First-principles data

| compound | space group | case | theory | remark | result | measured |
|---|---|---|---|---|---|---|
| Cu2ZnO4 | #227 | (311) slab, top layer O (out of 3 O), then Cu, from the bulk band edges | r2SCAN | - | ionization potential 6.97 eV | - |
| Ba2VN3 | #64 | Si-for-vanadium substitution | r²SCAN with HSE06 band edges | further charges may be stable | unpaired electrons (charge 0) 1; unpaired electrons (charge -1) 0.00 | - |
| Ca3IrO6 | R-3 | (11-20) surface, ending in half a plane of O over Ca, 2 O, Ca, 2 O, 2 Ir, 2 O, Ca, 2 O, Ca, 2 O and 2 Ca, from the bulk band edges | r2SCAN | - | ionization potential 5.06 eV | - |
| pyrite-type MnSe2 | Pa-3 | (100) surface, ending in Se over Mn | r2SCAN | - | outer atoms move out from slab middle (Se) 0.06 Å | - |
| Ti3Sn7O20 | #65 | Sn vacancy, site 4l at 0 0.5 0.1, in the growth that favours it most | r²SCAN with HSE06 band edges | - | formation energy with Fermi level in mid gap 5.38 eV | - |
| CdZnTe2 | Cm | Te vacancy, site 2a at 0.44 0 0.79, in the growth that favours it most | r²SCAN+rVV10 with HSE06 band edges | - | formation energy with Fermi level at valence band top (charge +2) 0.46 eV; formation energy with Fermi level at valence band top (charge +1) 1.34 eV; formation energy with Fermi level at valence band top (charge 0) 1.47 eV; formation energy with Fermi level at valence band top (charge -1) 3.10 eV; formation energy with Fermi level at valence band top (charge -2) 4.46 eV | - |
| monoclinic ZrO2 | P21/c | Ta on Zr's site next to a vacancy of O | HSE06 | - | net spin moment (charge +3) 0 μB; net spin moment (charge +2) 1 μB; net spin moment (charge +1) 0 μB; net spin moment (charge 0) 1 μB; net spin moment (charge -1) 0 μB; net spin moment (charge -3) 0 μB | - |
| bixbyite indium(III) oxide | - | (110) slab, top layer In, then 3 O, from the bulk band edges | r2SCAN | - | electron affinity 4.68 eV | In2O3 (Ia-3): electron affinity = 4.5 eV |
| Dy4Te3S4 | #12 | S vacancy, site 4g at 0 0.28 0 | r²SCAN+rVV10 with HSE06 band edges | further charges may be stable | unpaired electrons (charge +2) 0.00; unpaired electrons (charge +1) 1; unpaired electrons (charge 0) 0.00; unpaired electrons (charge -2) 0.00 | - |
| orthorhombic lanthanum scandate | #62 | (001) slab, top layer 2 O, then O, from the bulk band edges | r2SCAN | - | electron affinity 1.37 eV | - |
| aluminum selenide | #9 | Se antisite on the Al site, site 4a at 0 0.07 0 | DD-RSH-CAM | further charges may be stable | transition level above valence band (0/-1) 0.89 eV; transition level below conduction band (0/-1) 2.60 eV; transition level above valence band (-1/-3) 2.18 eV; transition level below conduction band (-1/-3) 1.31 eV | - |
| Mo2AlC | #160 | (10-11) slab, top layer Mo, then C and, on the other side, top layer Mo, then Al | r2SCAN | - | mean surface energy 2.54 J/m²; mean tensile surface stress averaged over directions 1.8 N/m | - |
| 4H-silicon carbide | - | Mo-for-C substitution, site 2b at 1/3 2/3 0.44 | HSE06 | further charges may be stable | transition level above valence band (+3/+2) 0.41 eV; transition level below conduction band (+3/+2) 2.73 eV; transition level above valence band (+2/+1) 1.24 eV; transition level below conduction band (+2/+1) 1.90 eV; transition level above valence band (+1/0) 1.71 eV; transition level below conduction band (+1/0) 1.44 eV | - |
| Y2Zr3Zn2 | #160 | (01-12) slab, top layer Zr, then Zr and Zn and, on the other side, top layer Y, then Y and Zr | r2SCAN | - | mean surface energy 1.63 J/m²; mean tensile surface stress averaged over directions 1.3 N/m | - |
| C2H3KS3 | #14 | - | r²SCAN+rVV10 | - | calculated layer band gap 2.63 eV; calculated layer least direct gap 2.65 eV | - |
| indium(III) sulfide | #167 | In self-interstitial | r²SCAN with HSE06 band edges | further charges may be stable | transition level above valence band (+3/+2) 1.35 eV; transition level below conduction band (+3/+2) 0.04 eV; transition level above valence band (+2/+1) 1.37 eV; transition level below conduction band (+2/+1) 0.02 eV; transition level above valence band (+1/0) 1.39 eV; transition level below conduction band (+1/0) 0.00 eV | - |
| TiSnS3 | #62 | (001) slab, top layer S, then Sn | r²SCAN+rVV10 | - | outer atoms move out from slab middle (S) 0.03 Å | - |
| strontium gallate | #14 | F-for-O substitution, site 4e at 0.23 0.75 0.29, in the growth that favours it most | r²SCAN with HSE06 band edges | - | formation energy with Fermi level in mid gap 0.13 eV | - |
| Sr3Te2Se | #164 | (10-10) slab, top layer Sr (out of SrTe), then Te (out of SrTe) and SrSe, from the bulk band edges | r²SCAN+rVV10 | - | electron affinity 0.91 eV | - |
| zinc-blende SiGe | #216 | complex formed by an O interstitial and a Si vacancy, an ordered alloy | HSE06 | v_Si–O_i(-2) can rearrange into a lower defect; shallow levels aren't counted | lowest stable charge -2 e | - |
| Ti2Pd2AlSb | #122 | H interstitial | r²SCAN with HSE06 band edges | - | transition level above valence band (+1/0) 0.85 eV; transition level below conduction band (+1/0) 0.02 eV; transition level above valence band (0/-1) 0.86 eV; transition level below conduction band (0/-1) 0.01 eV | - |
| gudmundite (FeSbS) | - | Cl-for-S substitution, in the growth that favours it most | r²SCAN with HSE06 band edges | - | formation energy with Fermi level at valence band top (charge +1) 0.91 eV; formation energy with Fermi level at valence band top (charge 0) 1.56 eV; formation energy with Fermi level at valence band top (charge -1) 2.85 eV | - |
| lithium scandate | #141 | Pr-for-Li substitution, in the growth that favours it most | r²SCAN with HSE06 band edges | - | formation energy with Fermi level at valence band top (charge -4) 25.11 eV | - |
| Pb2UTeO8 | #14 | (010) slab, top layer O, then Pb | r2SCAN | - | tensile surface stress averaged over directions 0.3 N/m | - |